Formula & Space group & System & Theory & Remark & Result & observed \\
\hline
HgGeSiO5 & C2/c, monoclinic & - & a fit to the RPA's screening (on r2SCAN's bands) & - & inverse range of the screening 1.44 Å⁻¹ & - \\
ordered In0.5Al0.5Sb(120) & Pna21, orthorhombic & - & r2SCAN+rVV10 & - & surface energy 0.57 J/m² & - \\
tetragonal perovskite strontium hafnate & - & - & an estimate of Ce³⁺'s light (r2SCAN+U ΔSCF and a learned potential's force constants) & - & estimated Stokes shift of Ce³⁺ 0.23 eV; estimated width of each of Ce³⁺'s two emission bands at 300 K 190 meV & - \\
LaSeF & P63/mmc & (10-11) surface & r2SCAN & - & surface energy 0.69 J/m² & - \\
Mg2Ni3Cu & R-3m & (01-15) surface, no spin & r2SCAN & - & surface energy 1.71 J/m² & - \\
In3Ni2(02-21) & P-3m1, trigonal & NM calculation & r2SCAN & - & surface energy 1.21 J/m² & - \\
zinc hydroxyfluoride & Pnma, orthorhombic & - & r2SCAN & - & hole self-trapping energy 0.53 eV; depth of the self-trapped hole's level 1.70 eV & - \\
Al7As3P2S3 & Pmc21 & (210) surface & r2SCAN+rVV10 & perhaps lowered by a distortion & surface energy 0.81 J/m² & - \\
MgYLa2O5Cl & P21/c, monoclinic & - & r2SCAN+rVV10 & - & magnetic moment 0.00 μB per atom & - \\
BeBiSiBO6 & Pca21, orthorhombic & - & r2SCAN+rVV10 & - & formation energy -2.52 eV per atom & - \\
K6Nb5V5O28 & Cm & - & r2SCAN & - & density 3.58 g/cm³; energy above competing phases 9 meV/atom; cohesive energy 5.86 eV/atom & - \\
SnAgF6(010) & P-1, triclinic & - & HSE06, as a correction to r2SCAN+rVV10 & - & ionisation energy by HSE06 10.42 eV & - \\
Nb2BiS4(0001) & R-3m, rhombohedral & - & RPBE & - & adsorption energy of H by RPBE 0.18 eV & - \\
Mn2LiKAs2 & P4/nmm, tetragonal & - & r2SCAN & - & shear modulus 26 GPa; Young's modulus 62 GPa & - \\
Sc2BO(010) & Cmcm, orthorhombic & - & r2SCAN & - & surface energy 1.24 J/m² & - \\
ScCu4Ag & F-43m & - & r2SCAN & - & formation energy -0.21 eV per atom & - \\
MoO3 & P63 & - & r2SCAN & - & density 3.99 g/cm³; energy above competing phases 8 meV/atom; cohesive energy 5.60 eV/atom & MoO3 (molybdite, orthorhombic, Pnma): density = 4.692 g/cm³ (294 K); MoO3 (orthorhombic, Pnma): cohesive energy = 2136 kJ/mol (atomization energy at 0 K) \\
Al2RhLi & Fm-3m, cubic & - & r2SCAN & - & magnetic moment 0.00 μB per atom & - \\
GaMn2O6 & P42/mnm, tetragonal & - & r2SCAN & - & largest atomic moment 2.27 μB; magnetisation 0.00 T; size of the spin polarisation at Fermi level 0.00 %; lead of parallel spins over the best other order -10 meV per magnetic atom & - \\
InSn2Bi & Pmmn & - & r2SCAN+rVV10 & - & shear modulus 24 GPa; Young's modulus 64 GPa & - \\
ReZr3N6 & Cmc21, orthorhombic & - & r2SCAN & - & magnetic moment 0.00 μB per atom & - \\
Zn5MgO6 & Cmc21, orthorhombic & - & HSE06 & - & computed least direct gap 2.84 eV; density 5.19 g/cm³; energy above competing phases 20 meV/atom & - \\
HfFeCo2 & P4/mmm & (101) surface & r2SCAN & - & work function 4.21 eV & - \\
IrSbTe & P213 & (210) surface & r2SCAN+rVV10 & may be polar & surface energy 1.60 J/m² & - \\